First-principles data

With HSE06, we obtain for Al-site Zn near the a-Al2O3/a-InGaZnO4 interface (0.9 Å from interface 1 in a-Al2O3, coordinated by 4 O) (remark: one site in one model; a metastable level; includes a wider rearrangement of the stack; involves a charge at which the stack's own anions bond to each other; not converged with the cell's size; this method missed its lab check; includes rebonding) a ΔQ between the relaxed geometries of charge states +1 and 0 of 9.0 amu^½ Å. Calculations on one impact of a neutral 50 eV Ar atom on bare MgO(100) (incident along the normal, aimed at a point 0.1 Å from the highest atom, which is O, on a line that passes 0.09 Å from O at the top and 0.10 Å from Mg 2.1 Å below the top, slab at 0 K, at the moment of the greatest force on the projectile) with r2SCAN (remark: not checked against measurements; one trajectory, not a mean) yield a system potential energy measured from that of the unperturbed target and the free projectile of 17.80 eV. With LAK on r2SCAN geometries, we obtain for an O atom (bonded to 3 Ga; 2.89 Å from the defect) (the lower in coupling of 2 such) at an O vacancy holding one H (charge +1; as H on metal; the missing O was bonded to 3 Ga; nearest metals Ga at 1.7 Å, Ga at 1.9 Å, Ga at 2.8 Å, Ga at 2.9 Å and Ga at 3.2 Å) in amorphous Ga2O3 (remark: such values missed their lab check; a learned potential made the glass) a nuclear quadrupole coupling constant C_Q of ¹⁷O of 4.61 MHz. With harmonic transition-state theory on optB88-vdW//rev-vdW-DF2, we obtain for the dissociation of adsorbed SiH3Cl into adsorbed SiH2Cl and H on the Si-terminated C54-TiSi2(111) surface precovered with 4.4 CH3CH(CH3)O/nm² (surface cell area 1.36 nm²) (remark: the same calculation in rev-vdW-DF2 missed its lab check on clean surfaces' barriers; the surface itself rearranges; the layer rearranges into a lower form than its reference; an adsorbed state may be short-lived; the layer has a lower arrangement that the search missed; counts from the reactant's rearranged layer; the top may be too high, as its layer is in a higher form than the reactant's; the search may have missed a lower arrangement of the layer) a log10 k_f(200 °C) in s⁻¹ of 4.5, a log10 k_f(300 °C) in s⁻¹ of 5.5 and a log10 k_f(400 °C) in s⁻¹ of 6.2. Calculations on HCOO adsorbed on Ru(10-15) precovered with 1.8 PhEt per nm² (1.69 nm² cell, PhEt: ethylbenzene) with optB88-vdW//rev-vdW-DF2 (remark: the same calculation in rev-vdW-DF2 missed its lab check on clean surfaces) yield an energy of formation from H2O(g), CH4(g) and H2(g) of -0.32 eV. Calculations on Sc on Ta's site in TaC [Fm-3m] with r2SCAN (remark: not checked against measurements) yield a solution energy of Sc relative to bulk Sc and bulk Ta of -1.26 eV. Calculations on ZnEt2 adsorbed on GaAs(100)-(2×2), ending in As-S pairs (coverage 0.78 per nm², reacted: split into ZnC2H5 (on As and S) and C2H5 (on As), 1 Zn-C bond opened) with ωB97M-V//r2SCAN+rVV10 (remark: not checked against measurements; other products may be lower) yield a reactive adsorption energy from the gas (negative if exothermic) of -2.45 eV. With PBEsol, we obtain for wurtzite ZnO with aluminum substituted on 4.17% of cation sites and a compensating cation-vacancy concentration of 2.08% of cation sites (0 GPa, Zn45Al2O48 quasirandom supercell, single configuration) (remark: not checked against measurements; the gap is narrow, which makes responses unsure) a longitudinal acoustic velocity along c (open circuit) of 6.29 km s⁻¹. Calculations on the recoil ejection of Hf from the surface of initially bare amorphous HfO2, then modified (O replaced by 2 Br: 0.8 per nm²) (kick along the outward normal to the Hf atom, which has 5 Hf-O and 1 Hf-Br bonds to the surface and lies 1.65 Å below the highest atom, 1.19 nm² cell at 0 K) with PBEsol on r2SCAN geometries (remark: not checked against measurements; a learned potential made the glass) yield a neutral Hf removal energy at frozen geometry of 23.79 eV. With PBEsol ΔSCF on r2SCAN+rVV10 geometries, we obtain for a Cl atom (bonded to B; one of 3 alike) of intact adsorbed BCl3 on dimerized (100) face of Si0.5Ge0.5, each dimer carrying OH on its silicon atom and H on its germanium atom, with the OH groups zigzagging from side to side along the row (areal coverage of 0.82 per square nanometer) (remark: not checked against measurements; one random arrangement of the alloy) a Cl 2p3/2 XPS chemical shift referenced to the Cl atom bonded to B in the free BCl3 molecule of -3.06 eV. With ωB97M-V//ωB97X-D3(BJ), we obtain for gas-phase protolytic ligand exchange between RhF6 and CH3CH(CH3)OH forming Rh(CH3CH(CH3)O)F5 and HF (remark: this method missed its lab check on transition metals' reaction enthalpies; spin-contaminated; a ground state's spin is unsure; a species has a lower, rearranged form) an enthalpy of reaction at 298 K of -150.1 kJ/mol, a reaction Gibbs energy Δ_rG at 100 °C and 1 bar of -146.8 kJ/mol, a reaction Gibbs energy Δ_rG at 200 °C and 1 bar of -145.5 kJ/mol, a reaction Gibbs energy Δ_rG at 300 °C and 1 bar of -144.4 kJ/mol and a reaction Gibbs energy Δ_rG at 400 °C and 1 bar of -143.4 kJ/mol. Calculations on substitutional Pt on the Ge site at the 90° Shockley partial dislocation in germanium [Fd-3m, no. 227] (Burgers vector 1/6⟨112⟩, line along ⟨110⟩, glide plane (111), core structure: glide set, with the single-period reconstruction, one defect per 16.1 Å of line) with dielectric-dependent r2SCAN hybrid on r2SCAN geometries (remark: the same calculation in r2SCAN missed its lab check in Si; the clean core has a lower form, which was corrected for; an electronic state is unsure) yield an E_b to the dislocation (q = 0, E_b > 0 attractive) of 1.27 eV. With harmonic transition-state theory on rev-vdW-DF2, we obtain for the elementary reaction AlH2(Cp)* → AlH(Cp)* + H* at the Al/Ru-terminated (110) face of RuAl (remark: this method missed its lab check on barriers) a reactive sticking coefficient at 300 °C (log10) of 0.0. Calculations on one Sc atom filling a single Si vacancy 0.6 Å beneath the Co/Si-terminated (100) facet of CoSi with RPBE on rescaled rev-vdW-DF2 geometries (remark: the same calculation in rev-vdW-DF2 missed its lab check on pure metals; the clean slab may be magnetic) yield a Sc_Si defect formation energy with chemical potentials from solid Sc and solid Si of 0.08 eV. Calculations on Ar at the Σ7 (321)[-111] symmetric tilt grain boundary in bcc Mo (one solute atom per 0.93 nm²) with r2SCAN (remark: this method missed its lab check) yield a ΔE_seg for the most stable segregation site, bulk Mo substitutional reference (negative = attractive) of -2.19 eV. Calculations on gaseous NiF(iPr-amd) (name: (N,N'-diisopropylacetamidinato)fluoronickel) with r2SCAN-D4//ωB97X-D3(BJ) (remark: not checked against measurements; a ground state's spin is unsure) yield an adiabatic IP of 7.36 eV. With DD-PBE0, we obtain for a molecule of O2 occupying an interstice in an amorphous oxide of In and Zn in the atomic ratio 2:1 (at a void-side site where it stays a triplet O2 at charge 0, held by an O–Zn bond of 2.45 Å and an O–In bond of 2.59 Å) (remark: a learned potential made the glass; not checked against measurements, and a related check on crystals missed; one site in one model; includes a lasting rearrangement of the glass) a (2−/−) CTL below the CBM of 0.24 eV. Calculations on an N atom (bonded to 2 C and Si, and to W of the surface) of intact adsorbed trimethyl(pyrrolidino)silane on adsorbate-free W (110) facet (areal coverage of 0.88 per square nanometer) with RPBE ΔSCF on r2SCAN+rVV10 geometries (remark: not checked against measurements) yield a core-level N 1s binding-energy shift (relative to N bonded to 2 C and Si in gaseous SiMe3(NC4H8), after adding the adsorbate-free surface's work function) of 0.73 eV. Calculations on the formation of [Pd(NO3)2(H2O)2] from [Pd(NO3)(H2O)3]⁺ and NO3⁻ in aqueous solution with loss of H2O (ligand, in any protonation state: nitrate) with ωB97M-V/SMD//B3LYP-D4 with 12 explicit outer waters plus a DLPNO-CCSD(T) correction found without them (remark: the same calculation in ωB97M-V/SMD missed its lab check; the method's mean absolute error on like measurements is 2.3 log units) yield a log10 K_assoc at T = 25 °C of 2.8. With HSE06 ΔSCF on HSE06+D3(BJ) geometries, we obtain for an O atom (bonded to 3 Hf at 2.01 to 2.15 Å; 2.4 Å from the defect's centre; 6.5 Å into the amorphous HfO2 from the other interface) at an O vacancy (charge +2; 5.1 Å into the amorphous HfO2 from the interface) in a stack of a-HfO2/1L-MoS2 heterostructure (remark: atoms' shifts narrowly missed their lab check; one small model of the interface; includes a wider rearrangement of the stack) an O 1s core-electron binding energy shift (ΔCEBE), zeroed at the interior average of the amorphous HfO2 film without the defect of 0.95 eV. With LAK on r2SCAN geometries, we obtain for an O atom (bonded to 1 In, 1 Ga and 1 Zn; to 1 In, 1 Ga and 2 Zn without the defect; 3.36 Å from the defect) at an O vacancy (charge +2; the missing O was bonded to 2 In and 1 Zn; nearest metals Zn at 2.3 Å, In at 2.3 Å, In at 2.8 Å, In at 3.1 Å and In at 3.2 Å) in amorphous indium gallium zinc oxide with an atomic ratio of In:Ga:Zn = 2:1:3 (remark: such values missed their lab check; a learned potential made the glass) a nuclear quadrupole coupling constant C_Q of ¹⁷O of 4.54 MHz. With r2SCAN+rVV10, we obtain for indium- and antimony-doped TiO2 anatase (1 In and 1 Sb in place of titanium in 16 formula units) (lowest in energy of the arrangements tried, cell shape and volume relaxed, space group P1) (remark: not checked against measurements) an average Ti–ligand bond length of 1.948 Å, a shortest nearest-neighbour bond length at Ti sites of 1.833 Å, a Ti-site ECoN of 5.9, a max. Ti displacement from ideal site of 0.11 Å, an average Sb–ligand bond length of 1.964 Å and a shortest nearest-neighbour bond length at Sb sites of 1.950 Å. With DD-PBE0 on HSE06 geometries, we obtain for the Ti_Al–Ge_Al pair in wurtzite aluminum nitride (charge -1, spin 1/2, about Cs symmetry, nucleus: Al with 4 N at 1.83 to 1.91 Å, 3.29 Å from the atom with the most spin, mean of 2 alike) a ²⁷Al quadrupolar coupling constant of -5.75 MHz and a Voronoi spin population of the atom of 0.003 electrons. Calculations on Sn on C's site next to interstitial C in C [Fd-3m] (charge +1, Cs symmetry, local vibrational mode: the 4th highest of 4 found about its light atoms, mostly of atoms other than the defect's C) with r2SCAN (remark: the defect has a further local mode, which wasn't calculated) yield a harmonic vibrational frequency shift on substituting ¹³C for the defect's ¹²C of -1.4 cm⁻¹.